Relaxed structures from a DFT study of Ca on Al's site at the threading screw (c-type) dislocation in AlN (P63mc)

They can include metastable forms and reference structures, such as a clean host or a free molecule. Learned potentials proposed many of the starting structures, and made any amorphous part.

The defect in the dipole's cell (Al335CaN336, charge -1), relaxed in r2SCAN:
672
Lattice="17.0646 -18.8737 2.4891 20.2065 18.8737 -2.4891 0 0 9.9566" pbc="T T T"
N 26.649 11.682 -1.41
N 15.882 14.32 -1.352
N 17.39 11.667 -1.337
N 20.468 11.69 -1.202
N 23.56 11.692 -1.229
N 18.924 14.405 -1.089
Al 14.235 9.895 -1.031
N 22.018 14.401 -1.038
Al 26.673 9.88 -0.868
Al 15.803 7.227 -0.828
Al 17.357 9.885 -0.769
Al 15.809 12.548 -0.829
N 20.465 17.108 -0.776
Al 18.903 7.191 -0.65
Al 25.118 7.189 -0.747
Al 20.457 9.887 -0.653
Al 23.564 9.887 -0.687
Al 25.122 12.577 -0.667
Al 17.348 4.508 -0.56
Al 22.011 7.188 -0.623
Al 18.904 12.585 -0.62
Al 22.012 12.583 -0.567
Al 20.455 4.497 -0.472
Al 23.574 4.488 -0.528
Al 17.342 15.27 -0.496
Al 20.458 15.276 -0.374
Al 18.901 1.812 -0.237
Al 22.015 1.805 -0.233
N 34.383 1.818 -0.22
N 4.915 4.505 -0.101
Al 1.804 0.884 0.107
Al 4.901 0.883 0.101
N 31.205 1.868 0.051
N 7.98 4.613 0.099
Al 26.527 -0.962 0.249
Al 14.112 -0.917 0.198
Al 35.961 0.881 0.166
N 9.336 2.076 0.178
N 32.845 4.527 0.236
Al 7.943 0.928 0.257
Al 32.778 0.9 0.3
N 9.595 7.201 0.398
Al 15.764 -3.576 0.494
Al 25.067 -3.608 0.498
Al 6.455 3.596 0.487
N 11.148 9.877 0.533
N 11.068 -4.499 0.606
N 29.768 -4.523 0.633
N 11.159 4.504 0.588
Al 29.604 -1.541 0.722
Al 11.066 1.505 0.675
N 29.721 4.515 0.691
Al 12.665 -3.524 0.828
Al 7.978 6.348 0.807
N 12.71 7.204 0.754
Al 26.59 -6.366 0.872
Al 28.05 -3.814 0.902
Al 31.323 3.539 0.928
Al 9.449 3.775 0.885
N 28.191 7.195 0.885
N 14.262 9.895 0.87
N 12.873 1.966 1.038
N 26.637 9.878 1.032
N 7.983 -4.486 1.064
N 26.613 4.501 1.118
N 14.282 4.557 1.094
N 15.819 7.212 1.072
N 17.372 9.892 1.13
N 15.833 12.577 1.064
Al 11.133 -6.283 1.185
N 31.445 -1.936 1.174
N 9.566 -1.736 1.232
N 28.17 1.798 1.23
Al 11.119 6.308 1.163
N 25.083 7.191 1.15
N 20.457 9.893 1.248
N 23.546 9.895 1.213
N 25.098 12.595 1.235
Al 9.575 -8.989 1.327
Al 29.736 -6.303 1.254
N 17.345 4.476 1.34
Al 29.785 6.287 1.29
N 18.905 7.181 1.25
N 21.997 7.183 1.279
Al 12.675 9.003 1.308
N 18.919 12.606 1.279
N 22.008 12.6 1.333
N 4.909 -4.477 1.356
N 20.442 4.473 1.43
N 23.54 4.476 1.375
N 17.363 15.319 1.395
Al 9.568 -3.617 1.519
N 6.436 -1.775 1.538
Al 28.225 8.981 1.473
Al 14.228 11.697 1.454
N 20.465 15.302 1.523
Al 8.019 -6.3 1.559
Al 31.349 -3.699 1.614
N 15.766 1.752 1.577
N 25.061 1.775 1.552
Al 28.203 3.639 1.567
Al 12.705 3.687 1.557
Al 14.238 6.35 1.571
Al 26.661 6.302 1.639
Al 15.79 9.012 1.614
N 3.36 -1.77 1.682
N 34.422 -1.749 1.662
N 18.874 1.771 1.664
N 21.978 1.771 1.668
Al 25.107 8.983 1.721
Al 17.348 11.688 1.744
Al 26.656 11.65 1.673
Al 15.747 14.396 1.721
Al 17.336 6.3 1.809
Al 18.898 8.988 1.798
Al 22.004 8.988 1.835
Al 23.559 11.682 1.849
Al 6.473 -3.61 1.926
Al 15.772 3.611 1.911
Al 20.447 6.292 1.909
Al 23.555 6.291 1.858
Al 20.451 11.688 1.874
N 17.29 -0.927 1.987
N 20.4 -0.923 1.971
N 23.475 -0.933 1.994
N 1.802 0.925 2.007
N 4.906 0.93 2.007
Al 25.108 3.603 1.951
Al 18.884 14.39 1.983
Al 22.007 14.377 2.039
Al 3.363 -3.601 2.088
N 14.088 -0.973 2.118
N 26.451 -0.949 2.097
Al 29.379 0.83 2.129
N 7.95 0.943 2.123
N 35.951 0.931 2.062
Al 18.883 3.603 2.07
Al 21.995 3.599 2.081
Al 7.885 -0.884 2.233
Al 10.67 -0.71 2.209
Al 26.536 0.873 2.224
Al 14.134 0.951 2.186
N 32.745 0.993 2.205
N 18.871 -14.375 2.344
N 18.861 -3.61 2.255
N 21.968 -3.617 2.266
Al 4.898 -0.911 2.349
N 29.317 -0.879 2.321
Al 17.312 0.913 2.332
Al 23.523 0.905 2.339
Al 20.462 17.068 2.299
N 15.751 -14.369 2.444
N 20.421 -6.298 2.435
N 15.747 -3.615 2.389
N 25.071 -3.636 2.406
Al 1.805 -0.91 2.394
Al 32.818 -0.94 2.357
Al 35.963 -0.912 2.414
Al 20.425 0.911 2.36
N 10.978 1.006 2.438
N 6.474 3.621 2.393
N 17.317 -11.685 2.524
N 20.425 -11.681 2.49
N 18.871 -8.989 2.522
N 17.315 -6.297 2.493
N 23.531 -6.314 2.524
N 23.52 -11.652 2.605
N 15.768 -8.996 2.639
N 21.975 -8.984 2.551
N 14.208 -11.667 2.706
N 25.092 -9.006 2.728
N 14.207 -6.335 2.695
N 12.636 -3.678 2.733
Al 15.734 -1.764 2.727
Al 18.855 -1.78 2.66
Al 21.945 -1.786 2.67
Al 3.354 1.781 2.688
N 9.554 3.7 2.745
N 8.024 6.327 2.708
N 26.631 -6.344 2.771
N 28.152 -3.71 2.755
Al 24.989 -1.8 2.782
Al 6.437 1.786 2.783
Al 34.389 1.76 2.828
N 31.294 3.678 2.834
Al 17.319 -15.296 2.893
Al 20.422 -15.297 2.866
N 12.645 -8.987 2.894
Al 20.417 -4.481 2.907
Al 18.876 -12.598 3.042
N 11.083 -11.67 3.007
Al 17.322 -4.477 2.966
Al 23.513 -4.495 2.984
Al 27.963 -1.847 2.985
Al 4.907 4.484 2.975
Al 14.215 -15.299 3.07
Al 15.776 -12.596 3.149
Al 21.969 -12.589 3.085
Al 20.423 -9.889 3.11
Al 18.876 -7.185 3.071
Al 21.967 -7.182 3.093
N 11.086 -6.3 3.086
Al 9.494 1.856 3.051
N 11.16 6.283 3.064
Al 17.333 -9.898 3.151
Al 23.509 -9.875 3.221
N 9.537 -8.987 3.225
Al 15.789 -7.202 3.198
N 29.757 -6.321 3.152
Al 14.24 -4.535 3.179
Al 7.977 4.526 3.231
N 29.74 6.3 3.193
N 12.712 8.98 3.209
Al 14.233 -9.886 3.335
Al 25.059 -7.206 3.268
Al 26.591 -4.534 3.261
Al 12.724 -1.955 3.319
Al 32.9 4.535 3.274
Al 12.677 -12.578 3.395
N 9.427 -3.723 3.388
N 31.32 -3.704 3.436
Al 31.412 1.945 3.42
N 28.088 3.704 3.448
N 28.195 8.989 3.373
N 14.266 11.692 3.354
Al 26.629 -9.881 3.468
Al 12.681 -7.199 3.484
N 7.96 -6.329 3.46
N 12.672 3.53 3.454
N 14.252 6.278 3.465
N 26.614 6.324 3.541
Al 9.566 7.198 3.47
N 15.81 8.985 3.513
Al 11.126 -9.893 3.633
Al 28.175 -7.199 3.571
N 25.086 8.992 3.622
Al 11.127 9.9 3.613
N 17.375 11.686 3.64
N 26.64 11.669 3.574
N 15.843 14.41 3.624
Al 11.102 -4.513 3.673
Al 29.726 -4.522 3.72
Al 11.076 4.505 3.685
N 17.35 6.273 3.708
N 18.91 8.978 3.697
N 22.002 8.983 3.737
N 23.556 11.697 3.749
Al 9.569 -7.208 3.845
N 6.434 -3.576 3.835
N 10.963 -1.367 3.804
N 29.653 1.314 3.84
N 15.787 3.567 3.802
Al 29.756 4.502 3.757
N 20.447 6.274 3.809
N 23.538 6.277 3.76
Al 12.666 7.201 3.843
N 20.465 11.69 3.776
N 25.074 3.574 3.861
Al 14.228 9.904 3.946
N 18.928 14.399 3.887
N 22.022 14.402 3.941
N 3.349 -3.573 3.987
N 18.885 3.575 3.968
N 21.982 3.573 3.981
Al 28.22 7.198 3.955
N 7.908 -0.866 4.079
N 14.126 0.869 4.101
N 26.548 0.856 4.081
Al 14.2 4.496 4.147
Al 15.778 7.201 4.148
Al 26.665 9.874 4.114
Al 15.794 12.597 4.116
Al 7.971 -4.595 4.181
Al 9.29 -2.055 4.211
N 4.891 -0.876 4.247
N 32.922 -0.743 4.238
N 17.306 0.879 4.225
N 23.513 0.874 4.24
Al 27.961 2.004 4.234
Al 26.62 4.572 4.231
Al 25.096 7.211 4.234
Al 17.342 9.892 4.203
N 20.497 17.105 4.201
Ca 30.622 -1.513 4.26
N 1.813 -0.877 4.292
N 35.997 -0.87 4.302
N 20.421 0.881 4.259
Al 12.463 1.773 4.259
Al 18.888 7.191 4.325
Al 20.45 9.888 4.325
Al 23.556 9.894 4.292
Al 25.121 12.58 4.311
Al 4.906 -4.504 4.435
Al 17.316 4.499 4.415
Al 21.998 7.192 4.356
Al 18.902 12.584 4.356
Al 22.01 12.585 4.412
Al 20.436 4.498 4.506
Al 23.544 4.497 4.453
Al 17.364 15.279 4.468
N 15.801 -1.821 4.622
N 18.883 -1.81 4.558
N 21.985 -1.814 4.571
N 3.387 1.81 4.588
Al 15.708 1.808 4.597
Al 20.466 15.275 4.6
Al 6.438 -1.809 4.676
N 25.1 -1.821 4.684
Al 34.371 -1.77 4.703
N 6.522 1.809 4.684
Al 18.862 1.81 4.734
Al 21.978 1.806 4.749
Al 25.075 1.798 4.673
N 34.468 1.857 4.723
N 17.316 -15.26 4.792
N 20.428 -15.263 4.767
N 20.431 -4.501 4.807
Al 3.356 -1.809 4.767
N 18.878 -12.579 4.942
N 17.326 -4.506 4.865
N 23.548 -4.511 4.887
N 28.228 -1.879 4.853
N 9.703 1.857 4.909
N 4.941 4.497 4.877
N 14.2 -15.255 4.963
N 15.764 -12.573 5.048
N 21.985 -12.572 4.986
N 20.432 -9.886 5.011
N 18.879 -7.195 4.971
N 21.987 -7.192 4.994
N 17.328 -9.895 5.051
N 23.538 -9.879 5.12
N 15.787 -7.225 5.096
N 14.265 -4.613 5.075
Al 17.343 -0.879 5.06
Al 20.434 -0.882 5.051
Al 23.537 -0.883 5.086
Al 1.826 0.884 5.084
Al 4.939 0.88 5.09
Al 36.003 0.886 5.129
N 8.059 4.514 5.121
Al 17.31 -17.093 5.201
N 14.212 -9.874 5.234
N 25.1 -7.21 5.165
N 26.667 -4.532 5.151
N 12.913 -2.073 5.151
Al 14.305 -0.922 5.226
Al 26.712 -0.934 5.188
Al 8.132 0.923 5.187
N 32.918 4.622 5.17
N 12.656 -12.534 5.286
Al 18.885 -3.577 5.334
Al 21.986 -3.582 5.343
Al 32.983 0.89 5.321
N 31.567 2.064 5.261
Al 18.875 -14.397 5.422
N 26.668 -9.887 5.367
N 12.65 -7.204 5.386
N 9.61 7.193 5.367
Al 15.774 -14.396 5.522
N 11.094 -9.886 5.533
N 28.236 -7.195 5.47
Al 20.431 -6.278 5.514
Al 15.79 -3.592 5.456
Al 25.09 -3.59 5.492
Al 6.48 3.58 5.481
N 11.156 9.879 5.511
Al 17.334 -11.697 5.602
Al 20.426 -11.689 5.568
Al 18.883 -8.986 5.6
Al 21.975 -8.978 5.632
Al 17.339 -6.284 5.567
Al 23.533 -6.284 5.608
N 11.091 -4.503 5.571
N 29.82 -4.452 5.636
N 11.18 4.503 5.578
Al 23.513 -11.671 5.693
Al 15.797 -9.001 5.719
N 9.541 -7.2 5.745
Al 11.186 -1.494 5.653
Al 29.835 1.505 5.745
N 29.739 4.501 5.66
N 12.707 7.193 5.74
Al 14.239 -11.673 5.778
Al 25.079 -8.989 5.807
Al 14.268 -6.346 5.789
Al 26.636 -6.296 5.844
Al 28.19 -3.522 5.815
Al 9.583 3.532 5.806
Al 8.019 6.295 5.778
N 14.263 9.886 5.845
Al 12.799 -3.769 5.862
N 28.191 7.206 5.856
Al 12.681 -8.994 5.972
N 9.38 -1.96 6.023
Al 31.456 3.766 5.957
N 14.27 4.49 6.03
N 15.813 7.191 6.044
N 26.648 9.899 6.014
N 15.854 12.542 6.016
Al 11.128 -11.681 6.092
N 7.971 -4.551 6.085
N 28.017 1.946 6.055
N 26.61 4.548 6.135
N 25.082 7.209 6.134
N 17.375 9.875 6.102
Al 11.131 -6.302 6.151
Al 29.746 -6.244 6.232
N 12.686 1.743 6.198
Al 11.117 6.289 6.154
N 18.907 7.177 6.226
N 20.46 9.891 6.226
N 23.549 9.903 6.192
N 25.11 12.607 6.211
Al 9.576 -8.994 6.302
N 4.91 -4.471 6.335
N 17.346 4.479 6.318
Al 29.782 6.299 6.258
N 22 7.183 6.258
Al 12.678 8.994 6.286
N 18.926 12.597 6.259
N 22.014 12.602 6.312
N 20.447 4.472 6.408
N 23.544 4.471 6.353
Al 14.242 11.682 6.426
N 17.398 15.305 6.375
Al 9.548 -3.679 6.544
N 31.46 -1.643 6.535
N 15.815 1.779 6.501
Al 12.684 3.625 6.487
Al 14.233 6.307 6.524
Al 28.231 8.993 6.451
N 20.481 15.303 6.5
Al 8.014 -6.341 6.562
Al 31.356 -3.528 6.585
N 34.505 -1.762 6.611
N 6.488 -1.746 6.572
N 25.109 1.743 6.574
N 18.893 1.773 6.636
Al 28.188 3.67 6.595
Al 26.66 6.335 6.637
Al 15.789 8.996 6.586
N 3.383 -1.767 6.668
N 21.998 1.767 6.651
Al 25.112 9 6.703
Al 17.364 11.659 6.72
Al 26.68 11.684 6.651
Al 15.857 14.287 6.722
Al 17.338 6.3 6.786
Al 23.56 6.291 6.836
Al 18.903 8.981 6.775
Al 22.009 8.988 6.814
Al 23.569 11.689 6.827
Al 6.48 -3.605 6.905
Al 15.779 3.615 6.888
Al 25.117 3.596 6.929
Al 20.45 6.29 6.887
Al 20.461 11.683 6.854
N 17.34 -0.926 6.965
N 20.439 -0.923 6.951
N 23.552 -0.933 6.979
N 1.832 0.926 6.986
N 4.951 0.931 6.985
N 36.003 0.938 7.037
Al 18.89 3.604 7.044
Al 18.916 14.377 6.967
Al 22.024 14.379 7.018
N 17.343 -17.055 7.099
Al 3.369 -3.599 7.07
N 26.754 -0.987 7.108
N 14.3 -0.935 7.09
N 8.157 0.977 7.107
Al 22.003 3.597 7.062
N 18.88 -3.61 7.234
N 21.99 -3.617 7.242
Al 8.119 -0.945 7.177
Al 11.571 0.729 7.176
Al 14.361 0.892 7.198
Al 26.732 0.923 7.189
N 32.95 0.961 7.213
N 18.888 -14.373 7.322
Al 4.94 -0.909 7.331
Al 33.035 -0.883 7.322
Al 17.352 0.915 7.306
Al 20.446 0.911 7.338
Al 23.561 0.905 7.327
Al 20.484 17.067 7.281
N 15.78 -14.353 7.421
N 20.432 -6.299 7.414
N 15.772 -3.617 7.361
N 25.106 -3.631 7.386
N 11.278 -0.988 7.409
Al 1.831 -0.909 7.373
Al 36.018 -0.907 7.378
Al 30.353 -0.586 7.424
N 6.496 3.617 7.377
N 17.33 -11.678 7.502
N 20.438 -11.684 7.469
N 18.88 -8.989 7.5
N 21.987 -8.99 7.531
N 17.326 -6.299 7.468
N 23.544 -6.308 7.506
N 23.546 -11.681 7.589
N 15.778 -8.986 7.618
Al 18.889 -1.78 7.641
Al 21.991 -1.786 7.644
N 29.884 1.106 7.571
N 14.23 -11.636 7.678
N 25.101 -9.009 7.703
N 14.224 -6.321 7.689
N 26.654 -6.347 7.732
N 12.694 -3.691 7.721
N 28.228 -3.685 7.727
Al 15.809 -1.781 7.748
Al 25.114 -1.781 7.717
Al 3.382 1.782 7.663
Al 6.508 1.768 7.718
N 9.61 3.682 7.711
N 8.036 6.334 7.67
Al 20.439 -15.297 7.844
Al 34.468 1.796 7.836
N 31.355 3.732 7.821
Al 17.337 -15.292 7.871
N 12.649 -8.977 7.872
Al 17.338 -4.481 7.941
Al 20.433 -4.48 7.885
Al 14.245 -15.273 8.03
Al 18.885 -12.597 8.021
N 11.093 -11.66 7.995
Al 18.885 -7.185 8.049
Al 23.535 -4.484 7.967
Al 12.754 -1.845 8.021
Al 4.919 4.477 7.956
Al 15.789 -12.582 8.124
Al 21.982 -12.597 8.066
Al 17.34 -9.893 8.131
Al 20.431 -9.891 8.089
Al 21.978 -7.184 8.071
N 11.09 -6.274 8.052
N 29.783 -6.305 8.133
Al 31.426 1.903 8.148
N 11.164 6.301 8.055
Al 23.524 -9.89 8.197
N 9.541 -8.968 8.204
Al 15.801 -7.195 8.185
Al 25.075 -7.206 8.237
Al 14.27 -4.518 8.206
Al 26.628 -4.537 8.191
Al 8.005 4.537 8.159
N 29.744 6.293 8.157
N 12.715 8.985 8.187
Al 14.244 -9.867 8.315
Al 28.152 -1.96 8.307
Al 9.52 1.961 8.301
Al 32.936 4.54 8.303
N 14.274 11.676 8.329
Al 12.716 -12.524 8.38
Al 26.636 -9.888 8.442
N 9.579 -3.52 8.442
N 12.825 3.728 8.357
N 14.293 6.331 8.425
N 28.199 8.983 8.351
Al 12.684 -7.188 8.457
Al 28.19 -7.193 8.545
N 8.001 -6.27 8.456
N 31.449 -3.723 8.466
N 28.22 3.548 8.49
N 26.649 6.28 8.531
Al 9.566 7.197 8.453
N 15.825 8.996 8.488
Al 11.128 -9.878 8.614
Al 11.147 4.516 8.644
N 25.099 8.982 8.601
Al 11.121 9.882 8.59
Al 11.175 -4.494 8.669
Al 29.776 -4.513 8.699
N 17.365 6.28 8.689
N 23.552 6.269 8.736
N 18.921 8.973 8.676
N 22.009 8.98 8.714
Al 9.586 -7.188 8.836
N 6.465 -3.561 8.796
N 11.284 1.378 8.778
N 15.819 3.579 8.798
N 25.104 3.56 8.822
Al 29.818 4.507 8.754
N 20.459 6.272 8.787
Al 12.683 7.211 8.81
N 29.873 -1.347 8.896
N 18.908 3.575 8.944
Al 28.234 7.19 8.943
N 3.368 -3.571 8.968
N 14.341 0.872 9.046
N 22.004 3.572 8.961
Al 8.052 -4.486 9.138
N 8.126 -0.863 9.092
N 26.747 0.857 9.1
Al 14.282 4.6 9.146
N 4.945 -0.875 9.223
N 32.983 -0.851 9.188
N 17.363 0.88 9.206
N 20.451 0.881 9.237
N 23.565 0.874 9.22
Al 28.42 1.768 9.239
Al 12.96 2.061 9.182
Al 26.688 4.489 9.189
Al 31.58 -2.035 9.292
Al 9.789 -1.765 9.253
N 1.832 -0.877 9.271
N 36.016 -0.871 9.278
Al 4.936 -4.492 9.41
N 18.853 -1.808 9.54
N 21.955 -1.817 9.54
Al 6.543 -1.802 9.591
N 15.721 -1.805 9.649
N 25.02 -1.843 9.603
N 3.357 1.811 9.562
N 6.444 1.825 9.614
Al 15.814 1.814 9.637
Al 25.172 1.794 9.606
N 20.442 -15.262 9.743
Al 3.391 -1.806 9.738
Al 34.462 -1.804 9.726
N 17.332 -15.257 9.772
N 17.3 -4.497 9.843
N 20.415 -4.501 9.785
N 14.224 -15.237 9.936
N 18.88 -12.575 9.921
N 23.522 -4.519 9.866
N 12.54 -1.852 9.879
N 15.771 -12.562 10.025
N 21.988 -12.579 9.965
N 17.322 -9.883 10.03
N 20.428 -9.886 9.989
N 18.867 -7.191 9.95
N 21.974 -7.196 9.97
Al 17.304 -0.876 10.049
Al 20.413 -0.883 10.028
Al 23.499 -0.89 10.047
N 23.529 -9.89 10.093
N 15.762 -7.193 10.081
N 25.071 -7.247 10.135
N 26.575 -4.653 10.084
N 14.185 -4.511 10.097
N 27.88 -2.144 10.122
Al 17.341 -17.089 10.182
N 14.211 -9.865 10.214
N 12.673 -12.531 10.279
N 26.662 -9.894 10.345
Al 18.868 -3.576 10.312
Al 21.968 -3.583 10.321
Al 18.886 -14.394 10.4
N 12.636 -7.192 10.355
N 28.217 -7.219 10.448
Al 15.79 -14.383 10.498
Al 20.428 -11.69 10.546
N 11.093 -9.88 10.511
Al 17.327 -6.275 10.55
Al 20.422 -6.277 10.491
Al 17.336 -11.688 10.581
Al 18.879 -8.982 10.579
Al 21.97 -8.981 10.607
Al 23.52 -6.293 10.579
Al 23.516 -11.678 10.663
Al 15.788 -8.981 10.699
N 9.544 -7.191 10.732
Al 14.249 -11.663 10.766
Al 25.065 -9.01 10.784
Al 14.227 -6.29 10.76
Al 12.679 -8.982 10.95
Al 11.131 -11.678 11.065
N 17.309 -17.061 12.083
